monoclinic TiWPt2Si4 (titanium tungsten platinum silicide) [P2/m] was studied in r²SCAN, where its mean distance from the Pt site to its 6 nearest neighbours equals 2.506 Å.
cubic Ba2IrPtO6 (barium iridium platinum oxide) [Fm-3m] was studied in PBEsol (remark: doubtful), where its mean distance from the Pt site to its 6 nearest neighbours equals 2.046 Å.
monoclinic PtAgBr6 (platinum silver bromide) [C2/m] was studied in r²SCAN+D3(BJ), where its mean distance from the Pt site to its 6 nearest neighbours equals 2.490 Å.
monoclinic HfZrTiPtS8 [P2/m] was studied in r²SCAN+rVV10, where its mean distance from the Pt site to its 6 nearest neighbours equals 2.421 Å.